Task: estimate the r2SCAN+rVV10 result for an aluminum dopant on a platinum site (Al(Pt)) in PtRhSi (F-43m) (sublattice concentration 1/8).
Answer: substitutional energy 0.65 eV

Q: What does r2SCAN+rVV10 give for an iron dopant on a palladium site (Fe(Pd)) (next to 4 Pd, 3 Zn and 4 Zr) in AlPd4ZnZr2 (P-3m1) (sublattice concentration 1/16)?
A: The substitutional energy is 2.08 eV.

Q: What does HSE06+D3(BJ) give for a phosphorus dopant on an oxygen site (P(O)) in AgCNO (P2_1/m) (sublattice concentration 1/8) (remark: doubtful: it includes the strain energy of another functional's geometry)?
A: The substitutional energy is 1.77 eV.

Task: estimate the r2SCAN+rVV10 result for a lead dopant on a tin site (Pb(Sn)) (next to 3 Au and 1 Sb) in Au2SbSn2 (Cmc2_1) (sublattice concentration 1/12) (remark: doubtful: it includes the strain energy of another functional's geometry).
Answer: substitutional energy 0.05 eV